Simulation summary

Calculations on interstitial W in zinc-blende BP (space group F-43m) (neutral) with DFT (r2SCAN) (remark: rough, as a distortion around the defect is nearly unstable; its structure depends on the supercell's size) yield a minimum principal value of the onsite force-constant tensor Φii of the tungsten atom of 33.3 eV/Å², an intermediate principal on-site spring constant k_mid of tungsten of 35.3 eV/Å² and a W self-force constant along the stiffest principal axis of 35.3 eV/Å².